Crystal; Symmetry; Case; Theory; Calculated electronic band gap [eV]
InYAl₂N₄; P3m1; -1.5% biaxial strain parallel to (0001); GW (G₀W₀@PBEsol); 2.23
ordered Sn₀.₅Ge₀.₁₂₅Si₀.₃₇₅; Cm; +1.6% biaxial strain parallel to (001); r2SCAN; 0.00